Si0.5Ge0.5(100)-(2×1), with one Cl on each dimer atom, after adsorbing 13.1 O per nm² (1.23 nm² cell) was studied in r2SCAN+rVV10 (remark: a rebuilt layer, which a real surface needn't reach; one random arrangement of the alloy), where its mean Bader charge before the modification (surface Si bonded to 3 O of the added atoms) equals 0.66 e, its mean Bader charge after the modification (surface Si bonded to 3 O of the added atoms) equals 3.12 e, its mean length of the intact back bonds to Ge before the modification (surface Si bonded to 3 O of the added atoms) equals 2.405 Å and its mean length of the intact back bonds to Ge after the modification (surface Si bonded to 3 O of the added atoms) equals 2.358 Å.